First-principles data

Crystal, Symmetry, Theory, "Electrons per atom (filled shells, Hg 5d)", "Band centre from the valence band top (filled shells, Hg 5d) [eV]", "Electrons per atom (filled shells, In 5s)", "Band centre from the valence band top (filled shells, In 5s) [eV]", "Electrons per atom (filled shells, In 5p)", "Electrons per atom (filled shells, S 3p)"
Hg3In2S6, R3, r²SCAN+rVV10, 9.9, -6.28, 0.9, -6.56, 1.5, 4.8